First-principles data

Formula & Symmetry & Functional & Calculated band gap [eV] & experimental value \\
\hline
LiI & Fm-3m & GW (G0W0 from PBE) & 5.9 & band gap 6.1 eV (rock salt, mostly low-temperature values) \\